{"compound": "MoO3", "system": "sheet, +0.75% biaxial strain in its plane", "method": "PBE", "ionization potential [eV]": 8.54}
{"compound": "PbO", "system": "sheet, on the lattice of SnO", "method": "r²SCAN", "ionization potential [eV]": 5.13}
{"compound": "CdSe", "system": "nanosheet", "method": "LDA", "remark": "doubtful", "ionization potential [eV]": 6.27}
{"compound": "HfS2", "system": "nanosheet", "method": "PBE", "ionization potential [eV]": 6.44}
{"compound": "MoS2", "system": "nanosheet, uniaxial strain of +1.5% in the sheet plane, transverse to the shortest primitive vector", "method": "PBE", "ionization potential [eV]": 5.88}
{"compound": "MoS4W", "system": "nanosheet, uniaxial strain of -1% in the sheet plane, transverse to the shortest primitive vector", "method": "r²SCAN", "ionization potential [eV]": 6.02}
{"compound": "Ga5InSeTe5", "system": "nanosheet, isotropic in-plane strain of +2.25%", "method": "PBE", "remark": "doubtful", "ionization potential [eV]": 5.37}
{"compound": "GeO4Sn3", "system": "nanosheet", "method": "HSE06@PBE", "ionization potential [eV]": 5.96}
{"compound": "BiSbTe3", "system": "nanosheet, isotropic in-plane strain of -1.5%", "method": "HSE06@PBE", "remark": "doubtful: the step to a band edge, which was taken from another method's bands, may not hold here", "ionization potential [eV]": 5.03}
{"compound": "SSeSn2", "system": "nanosheet, +1.2% uniaxial strain along the shortest lattice vector", "method": "HSE06@PBE", "ionization potential [eV]": 4.52}
{"compound": "Br6CrFe", "system": "nanosheet", "method": "PBE", "remark": "not the ground state", "ionization potential [eV]": 6.53}
{"compound": "PtS4Se4Sn2Zr", "system": "nanosheet, uniaxial strain of +3% in the sheet plane, transverse to the shortest primitive vector", "method": "PBEsol", "ionization potential [eV]": 5.82}